Simulation summary

When a titanium interstitial (Tiᵢ) in Ga₃AlP₄ (P4̄3m) (an ordered alloy) is calculated with DFT-r2SCAN, the Bader charge on Ti for defect charge state q = +4 is 1.55 e, the Bader charge on Ti for defect charge state q = +3 is 1.47 e, the Bader charge on Ti for defect charge state q = +2 is 1.29 e, the Bader charge on Ti for defect charge state q = +1 is 1.11 e, the Bader charge on Ti for defect charge state q = 0 is 1.07 e and the Bader charge on Ti for defect charge state q = -1 is 1.03 e.